First-principles data

[r2SCAN] Sr2YGaS5 in Cmc21: 11 component of the elastic stiffness tensor in Voigt notation = 119 GPa, 12 component of the elastic stiffness tensor in Voigt notation = 28.3 GPa, 13 component of the elastic stiffness tensor in Voigt notation = 29.4 GPa, 22 component of the elastic stiffness tensor in Voigt notation = 64.4 GPa, 23 component of the elastic stiffness tensor in Voigt notation = 39.9 GPa, 33 component of the elastic stiffness tensor in Voigt notation = 68.1 GPa
[r2SCAN] monoclinic Cu₂RhSe₄ (copper rhodium selenide) in P2/m, #10: 11 component of the elastic stiffness tensor in Voigt notation = 149 GPa, 12 component of the elastic stiffness tensor in Voigt notation = 52.5 GPa, 13 component of the elastic stiffness tensor in Voigt notation = 46.8 GPa, 22 component of the elastic stiffness tensor in Voigt notation = 134 GPa, 23 component of the elastic stiffness tensor in Voigt notation = 89.1 GPa, 33 component of the elastic stiffness tensor in Voigt notation = 129 GPa
[r2SCAN+rVV10] trigonal BaMg₂Sb₂ (barium magnesium antimonide) in P3̄m1, #164: 11 component of the elastic stiffness tensor in Voigt notation = 78.5 GPa, 12 component of the elastic stiffness tensor in Voigt notation = 23.2 GPa, 13 component of the elastic stiffness tensor in Voigt notation = 22.7 GPa, 33 component of the elastic stiffness tensor in Voigt notation = 74.8 GPa, 44 component of the elastic stiffness tensor in Voigt notation = 31.2 GPa, 14 component of the elastic stiffness tensor in Voigt notation = 8.0 GPa
[r2SCAN+U] monoclinic MnCrF₅ (manganese chromium fluoride) in C2/c, #15: 44 component of the elastic stiffness tensor in Voigt notation = 24.7 GPa, 55 component of the elastic stiffness tensor in Voigt notation = 68.1 GPa, 66 component of the elastic stiffness tensor in Voigt notation = 16.7 GPa, 15 component of the elastic stiffness tensor in Voigt notation = 60.5 GPa, 25 component of the elastic stiffness tensor in Voigt notation = -17.9 GPa, 35 component of the elastic stiffness tensor in Voigt notation = -21.3 GPa
[r2SCAN] monoclinic Cu-Au-Sn compound Cu₂Au₆Sn in C2/m, #12: 44 component of the elastic stiffness tensor in Voigt notation = 39.8 GPa, 55 component of the elastic stiffness tensor in Voigt notation = 19.5 GPa, 66 component of the elastic stiffness tensor in Voigt notation = 35.6 GPa, 15 component of the elastic stiffness tensor in Voigt notation = -0.8 GPa, 25 component of the elastic stiffness tensor in Voigt notation = -1.5 GPa, 35 component of the elastic stiffness tensor in Voigt notation = -1.6 GPa
[r2SCAN+rVV10] monoclinic Y₄NiTe₂Se in P2/m, #10: 44 component of the elastic stiffness tensor in Voigt notation = 45.6 GPa, 55 component of the elastic stiffness tensor in Voigt notation = 43.0 GPa, 66 component of the elastic stiffness tensor in Voigt notation = 34.0 GPa, 15 component of the elastic stiffness tensor in Voigt notation = -11.0 GPa, 25 component of the elastic stiffness tensor in Voigt notation = 18.2 GPa, 35 component of the elastic stiffness tensor in Voigt notation = -1.7 GPa
[r2SCAN+rVV10] tetragonal Ca₃SnSe₄ (calcium tin selenide) in P4/mmm, #123: 11 component of the elastic stiffness tensor in Voigt notation = 100 GPa, 12 component of the elastic stiffness tensor in Voigt notation = 46.5 GPa, 13 component of the elastic stiffness tensor in Voigt notation = 17.7 GPa, 33 component of the elastic stiffness tensor in Voigt notation = 125 GPa, 44 component of the elastic stiffness tensor in Voigt notation = 22.6 GPa, 66 component of the elastic stiffness tensor in Voigt notation = 55.1 GPa
[r2SCAN] monoclinic La₂IrGe (lanthanum iridium germanide) in P2₁/m, #11: 11 component of the elastic stiffness tensor in Voigt notation = 86.3 GPa, 12 component of the elastic stiffness tensor in Voigt notation = 62.0 GPa, 13 component of the elastic stiffness tensor in Voigt notation = 49.4 GPa, 22 component of the elastic stiffness tensor in Voigt notation = 111 GPa, 23 component of the elastic stiffness tensor in Voigt notation = 76.0 GPa, 33 component of the elastic stiffness tensor in Voigt notation = 101 GPa
[r2SCAN+U] monoclinic Ba₅Co₅O₁₄ (barium cobalt oxide) in C2, #5: 44 component of the elastic stiffness tensor in Voigt notation = 40.5 GPa, 55 component of the elastic stiffness tensor in Voigt notation = 42.0 GPa, 66 component of the elastic stiffness tensor in Voigt notation = 59.2 GPa, 15 component of the elastic stiffness tensor in Voigt notation = 0.7 GPa, 25 component of the elastic stiffness tensor in Voigt notation = -0.1 GPa, 35 component of the elastic stiffness tensor in Voigt notation = -1.7 GPa
[r2SCAN] monoclinic K₄P₂S₆·4H₂O in P2₁/c, #14: 11 component of the elastic stiffness tensor in Voigt notation = 31.4 GPa, 12 component of the elastic stiffness tensor in Voigt notation = 13.4 GPa, 13 component of the elastic stiffness tensor in Voigt notation = 19.2 GPa, 22 component of the elastic stiffness tensor in Voigt notation = 33.8 GPa, 23 component of the elastic stiffness tensor in Voigt notation = 12.8 GPa, 33 component of the elastic stiffness tensor in Voigt notation = 30.1 GPa
[r2SCAN] hexagonal Ca-Fe-Ni compound CaFe₂Ni₃ in P6/mmm, #191: 11 component of the elastic stiffness tensor in Voigt notation = 206 GPa, 12 component of the elastic stiffness tensor in Voigt notation = 63.4 GPa, 13 component of the elastic stiffness tensor in Voigt notation = 88.5 GPa, 33 component of the elastic stiffness tensor in Voigt notation = 290 GPa, 44 component of the elastic stiffness tensor in Voigt notation = 71.1 GPa
[r2SCAN+rVV10] triclinic C₂₆H₄₀P₂ in P1̄, #2: 11 component of the elastic stiffness tensor in Voigt notation = 14.8 GPa, 12 component of the elastic stiffness tensor in Voigt notation = 6.3 GPa, 13 component of the elastic stiffness tensor in Voigt notation = 8.4 GPa, 22 component of the elastic stiffness tensor in Voigt notation = 21.0 GPa, 23 component of the elastic stiffness tensor in Voigt notation = 8.0 GPa, 33 component of the elastic stiffness tensor in Voigt notation = 18.0 GPa
[r2SCAN+U] monoclinic Ba₇Fe₇F₃₄ (barium iron fluoride) in C2/m, #12: 46 component of the elastic stiffness tensor in Voigt notation = -0.5 GPa
[r2SCAN] ZnGa2TeS3 in P1: 44 component of the elastic stiffness tensor in Voigt notation = 40.8 GPa, 55 component of the elastic stiffness tensor in Voigt notation = 40.0 GPa, 66 component of the elastic stiffness tensor in Voigt notation = 39.1 GPa, 14 component of the elastic stiffness tensor in Voigt notation = 1.9 GPa, 15 component of the elastic stiffness tensor in Voigt notation = -6.4 GPa, 16 component of the elastic stiffness tensor in Voigt notation = 3.9 GPa
[r2SCAN+U] orthorhombic Sr₉Cr₅O₁₈ (strontium chromium oxide) in Cmc2₁, #36: 11 component of the elastic stiffness tensor in Voigt notation = 217 GPa, 12 component of the elastic stiffness tensor in Voigt notation = 67.8 GPa, 13 component of the elastic stiffness tensor in Voigt notation = 69.8 GPa, 22 component of the elastic stiffness tensor in Voigt notation = 214 GPa, 23 component of the elastic stiffness tensor in Voigt notation = 69.2 GPa, 33 component of the elastic stiffness tensor in Voigt notation = 212 GPa
[r2SCAN] MoRhIr2 in Ama2: 11 component of the elastic stiffness tensor in Voigt notation = 653 GPa, 12 component of the elastic stiffness tensor in Voigt notation = 203 GPa, 13 component of the elastic stiffness tensor in Voigt notation = 208 GPa, 22 component of the elastic stiffness tensor in Voigt notation = 603 GPa, 23 component of the elastic stiffness tensor in Voigt notation = 208 GPa, 33 component of the elastic stiffness tensor in Voigt notation = 595 GPa
[r2SCAN+rVV10] orthorhombic C₄H₈ClLiO₂ in P2₁2₁2₁, #19: 44 component of the elastic stiffness tensor in Voigt notation = 10.2 GPa, 55 component of the elastic stiffness tensor in Voigt notation = 10.3 GPa, 66 component of the elastic stiffness tensor in Voigt notation = 6.7 GPa
[r2SCAN] monoclinic RuAsSe in P2₁, #4: 44 component of the elastic stiffness tensor in Voigt notation = 90.1 GPa, 55 component of the elastic stiffness tensor in Voigt notation = 86.1 GPa, 66 component of the elastic stiffness tensor in Voigt notation = 104 GPa, 15 component of the elastic stiffness tensor in Voigt notation = 10.9 GPa, 25 component of the elastic stiffness tensor in Voigt notation = -15.0 GPa, 35 component of the elastic stiffness tensor in Voigt notation = -23.8 GPa
[r2SCAN] tetragonal Cr-Rh-Ir compound CrRh₂Ir₅ in I4/mmm, #139: 11 component of the elastic stiffness tensor in Voigt notation = 525 GPa, 12 component of the elastic stiffness tensor in Voigt notation = 226 GPa, 13 component of the elastic stiffness tensor in Voigt notation = 210 GPa, 33 component of the elastic stiffness tensor in Voigt notation = 520 GPa, 44 component of the elastic stiffness tensor in Voigt notation = 241 GPa, 66 component of the elastic stiffness tensor in Voigt notation = 248 GPa
[r2SCAN] orthorhombic Mg-Pt-Ag compound Mg₃PtAg in Cmcm, #63: 11 component of the elastic stiffness tensor in Voigt notation = 155 GPa, 12 component of the elastic stiffness tensor in Voigt notation = 67.6 GPa, 13 component of the elastic stiffness tensor in Voigt notation = 26.9 GPa, 22 component of the elastic stiffness tensor in Voigt notation = 62.8 GPa, 23 component of the elastic stiffness tensor in Voigt notation = 67.3 GPa, 33 component of the elastic stiffness tensor in Voigt notation = 157 GPa
[r2SCAN] dyscrasite (Ag₃Sb) in Pmm2, #25: 44 component of the elastic stiffness tensor in Voigt notation = 29.8 GPa, 55 component of the elastic stiffness tensor in Voigt notation = 13.3 GPa, 66 component of the elastic stiffness tensor in Voigt notation = 19.2 GPa
[r2SCAN] Sr3In4Pb in Cmcm: 44 component of the elastic stiffness tensor in Voigt notation = 23.7 GPa, 55 component of the elastic stiffness tensor in Voigt notation = 27.1 GPa, 66 component of the elastic stiffness tensor in Voigt notation = 22.9 GPa
[r2SCAN+rVV10] alpha-TiNI in Pmmn: 11 component of the elastic stiffness tensor in Voigt notation = 180 GPa, 12 component of the elastic stiffness tensor in Voigt notation = 51.6 GPa, 13 component of the elastic stiffness tensor in Voigt notation = 12.3 GPa, 22 component of the elastic stiffness tensor in Voigt notation = 192 GPa, 23 component of the elastic stiffness tensor in Voigt notation = 14.4 GPa, 33 component of the elastic stiffness tensor in Voigt notation = 38.0 GPa
[r2SCAN+rVV10] CH4LiN3 in P21/c: 44 component of the elastic stiffness tensor in Voigt notation = 27.5 GPa, 55 component of the elastic stiffness tensor in Voigt notation = 18.0 GPa, 66 component of the elastic stiffness tensor in Voigt notation = 21.5 GPa, 15 component of the elastic stiffness tensor in Voigt notation = -0.9 GPa, 25 component of the elastic stiffness tensor in Voigt notation = 3.3 GPa, 35 component of the elastic stiffness tensor in Voigt notation = -7.5 GPa
[r2SCAN] tetragonal Hf-Mn-Ga compound HfMnGa₅ in P4/mmm, #123: 11 component of the elastic stiffness tensor in Voigt notation = 168 GPa, 12 component of the elastic stiffness tensor in Voigt notation = 22.3 GPa, 13 component of the elastic stiffness tensor in Voigt notation = 89.6 GPa, 33 component of the elastic stiffness tensor in Voigt notation = 151 GPa, 44 component of the elastic stiffness tensor in Voigt notation = 60.8 GPa, 66 component of the elastic stiffness tensor in Voigt notation = 37.4 GPa
[r2SCAN+rVV10] La6BiAs3Te2 in C2/m: 46 component of the elastic stiffness tensor in Voigt notation = -10.3 GPa
[r2SCAN+rVV10] monoclinic Sn₄GeS₆ in Cc, #9 (remark: elastically unstable): 46 component of the elastic stiffness tensor in Voigt notation = 7.4 GPa
[r2SCAN] tetragonal Mg-In-Sn compound MgInSn₂ in P4/mmm, #123: 11 component of the elastic stiffness tensor in Voigt notation = 60.9 GPa, 12 component of the elastic stiffness tensor in Voigt notation = 36.9 GPa, 13 component of the elastic stiffness tensor in Voigt notation = 41.9 GPa, 33 component of the elastic stiffness tensor in Voigt notation = 49.4 GPa, 44 component of the elastic stiffness tensor in Voigt notation = 12.9 GPa, 66 component of the elastic stiffness tensor in Voigt notation = 5.3 GPa
[r2SCAN+rVV10] triclinic C₈H₁₄O₁₂Zn in P1̄, #2: 44 component of the elastic stiffness tensor in Voigt notation = 12.3 GPa, 55 component of the elastic stiffness tensor in Voigt notation = 9.8 GPa, 66 component of the elastic stiffness tensor in Voigt notation = 9.0 GPa, 14 component of the elastic stiffness tensor in Voigt notation = 1.1 GPa, 15 component of the elastic stiffness tensor in Voigt notation = -2.0 GPa, 16 component of the elastic stiffness tensor in Voigt notation = 2.9 GPa
[r2SCAN+rVV10] Au2SCl2 in P-1: 11 component of the elastic stiffness tensor in Voigt notation = 72.9 GPa, 12 component of the elastic stiffness tensor in Voigt notation = 26.0 GPa, 13 component of the elastic stiffness tensor in Voigt notation = 25.1 GPa, 22 component of the elastic stiffness tensor in Voigt notation = 54.1 GPa, 23 component of the elastic stiffness tensor in Voigt notation = 18.3 GPa, 33 component of the elastic stiffness tensor in Voigt notation = 35.7 GPa
[r2SCAN] monoclinic Cu₃Si (copper silicide) in C2/m, #12: 11 component of the elastic stiffness tensor in Voigt notation = 282 GPa, 12 component of the elastic stiffness tensor in Voigt notation = 101 GPa, 13 component of the elastic stiffness tensor in Voigt notation = 119 GPa, 22 component of the elastic stiffness tensor in Voigt notation = 235 GPa, 23 component of the elastic stiffness tensor in Voigt notation = 135 GPa, 33 component of the elastic stiffness tensor in Voigt notation = 223 GPa
[r2SCAN] orthorhombic Y-In-Sn compound Y₂InSn₃ in Cmmm, #65: 11 component of the elastic stiffness tensor in Voigt notation = 113 GPa, 12 component of the elastic stiffness tensor in Voigt notation = 44.0 GPa, 13 component of the elastic stiffness tensor in Voigt notation = 51.5 GPa, 22 component of the elastic stiffness tensor in Voigt notation = 78.0 GPa, 23 component of the elastic stiffness tensor in Voigt notation = 43.8 GPa, 33 component of the elastic stiffness tensor in Voigt notation = 103 GPa